Calculated properties

Sc$_6$Al$_2$N in Fm$\bar{3}$m, no. 225 (compare: mixture) was studied in DFT-LDA, where its LDA equilibrium volume equals 18.17 Å³ per atom, its E$_{form}$ calculated within the LDA equals -0.801 eV/atom and its maximum atomic moment m$_{max}$ within the LDA equals 0.00 Bohr magnetons.